Calculated properties

[rev-vdW-DF2//r²SCAN+rVV10] H-covered Ge(110), reaction H* + H* → H2(g) (recombinative desorption) at two top atoms that face each other across a trough (Ge-H and Sn-H), 1.36 nm² cell (remark: not checked against measurements): reaction energy (to the separated products) = 0.85 eV, reaction energy (to the adsorbed products, before desorption) = 0.81 eV, desorption energy of the gaseous product = 0.04 eV
[HSE06-D3(BJ)//r²SCAN+rVV10] NH2/NH-terminated β-Si3N4(0001) (6.0 NH2/nm², 6.0 NH/nm²), etch step (*N)2(*NH)Si(SH) + HF(g) → (*N)2SiF(SH) + *NH2 (HF breaking the Si-N back bond (to *NH)), 1.50 nm² slab model (remark: not checked against measurements; the path runs on past a lower adduct): reaction energy (from the separated reactants to the product) = 1.43 eV
[r²SCAN+rVV10//rev-vdW-DF2] reaction Cu(P(CH3)3)(Cp)* + H* → Cu(P(CH3)3)* + CpH* on Al/Cu-terminated θ-CuAl2(101) (remark: this method puts whole depositions too far uphill; a bond is so stretched that an adsorbate may be little more than its pieces): reaction energy (each species adsorbed separately) = -0.69 eV
[RPBE//rev-vdW-DF2] reaction SiH3Cl* → SiH2Cl* + H* on Si-terminated tetragonal MoSi2(112) precovered with 3.6 (Cp) per nm², lateral cell area: 1.65 nm² (remark: not checked against measurements; the search may have missed a lower arrangement of the layer): reaction energy (each species adsorbed separately) = 0.47 eV
[rev-vdW-DF2//r²SCAN+rVV10] otherwise clean Ge(001)-2×1, reaction SiH2Cl* → SiHCl* + H* (decomposition of an adsorbed fragment; the group's H moves to a surface Ge atom that is bonded to its site, and its Si atom bonds to a surface Ge atom that is bonded to its site) at neighbouring atoms of two dimers in one row (Ge-SiH2Cl and Ge-Cl), 2.56 nm² cell (remark: not checked against measurements; a state with two lone dangling bonds may have a lower, spin-polarized form; the reference surface relaxed to a lower form): reaction energy = 0.51 eV
[RPBE//rev-vdW-DF2] the reaction CH2CHCH(CH2)O* + O* → CH2CCH(CH2)O* + OH* on Ir(100) (remark: not checked against measurements): reaction energy (each species adsorbed separately) = -0.17 eV
[r²SCAN+rVV10//rev-vdW-DF2] the reaction RuH2* → RuH* + H* on Al/Ru-terminated RuAl(110) (remark: this method puts whole depositions too far uphill; the energy of spin polarization is rev-vdW-DF2's; the slab's lower magnetic state isn't used): reaction energy (each species adsorbed separately) = -0.37 eV
[RPBE//rev-vdW-DF2] Langmuir–Hinshelwood step Co(tmeda)Cl2* + SiI3* → Co(tmeda)Cl* + SiClI3* on Si-terminated CoSi2(111), tmeda: tetramethylethylenediamine (remark: this method puts whole depositions too far uphill): reaction energy (each species adsorbed separately) = 0.21 eV